Calculated properties

HSE06 (relaxed in HSE06) predicts that H_i in amorphous InGaZnO4 generated with a cooling rate of 270 K/ps (Fermi level at the conduction band edge, relative to ½H2) (remark: a learned potential made the glass; the activation energy is too high, to judge by measurements) has a sample-to-sample σ of the lowest-site formation energy plus long-range migration barrier, q = +1 of 0.13 eV.